Calculated properties

We ran SevenNet-l3i5 (machine-learned potential) on rhombohedral Mg2AgO6Br (R3) and found that its wavenumber of the lowest-lying optical phonon at the Brillouin zone centre (negative if imaginary) is 60.15 cm⁻¹.
We ran MACE-MPA-0 (machine-learned potential) on hexagonal MoAl2 (P6_422) and found that its wavenumber of the lowest-lying optical phonon at the Brillouin zone centre (negative if imaginary) is -53.79 cm⁻¹.
We ran N12 on cubic Cs2TiI6 (Fm-3m) and found that its wavenumber of the lowest-lying optical phonon at the Brillouin zone centre (negative if imaginary) is 22.27 cm⁻¹ and its optical anisotropy Δn (n_e − n_o) is 0.000.
When tetragonal CaAuGa3 (I4mm) is calculated with PET-OMat-S (machine-learned potential), the wavenumber of the lowest-lying optical phonon at the Brillouin zone centre (negative if imaginary) is 57.13 cm⁻¹.
We ran PET-OMat-S (machine-learned potential) on orthorhombic Cr5Mn (Cmmm) and found that its wavenumber of the lowest-lying optical phonon at the Brillouin zone centre (negative if imaginary) is 115.3 cm⁻¹.
When orthorhombic AuPdNiGa (Pmmm) is calculated with MACE-MPA-0 (machine-learned potential), the wavenumber of the lowest-lying optical phonon at the Brillouin zone centre (negative if imaginary) is 69.02 cm⁻¹.
We ran MACE-MPA-0 (machine-learned potential) on hexagonal PtPd5 (P-62m) and found that its wavenumber of the lowest-lying optical phonon at the Brillouin zone centre (negative if imaginary) is 62.42 cm⁻¹.
When NbRuCu (I4mm) is calculated with PBEsol, the wavenumber of the lowest-lying optical phonon at the Brillouin zone centre (negative if imaginary) is 169.4 cm⁻¹.
We ran rev-vdW-DF2 on tetragonal Pd2CuSn (P4/mmm) and found that its wavenumber of the lowest-lying optical phonon at the Brillouin zone centre (negative if imaginary) is 93.03 cm⁻¹.
We ran PET-OMat-S (machine-learned potential) on hexagonal Zr2CrN (P6_3/mmc) (remark: not the ground state) and found that its wavenumber of the lowest-lying optical phonon at the Brillouin zone centre (negative if imaginary) is 46.21 cm⁻¹.
We ran PET-OMat-S (machine-learned potential) on Pt5CuAl4 (P4/mmm) and found that its wavenumber of the lowest-lying optical phonon at the Brillouin zone centre (negative if imaginary) is 46.18 cm⁻¹.
When Ni5In3 (Cmmm) is calculated with SevenNet-l3i5 (machine-learned potential), the wavenumber of the lowest-lying optical phonon at the Brillouin zone centre (negative if imaginary) is 56.30 cm⁻¹.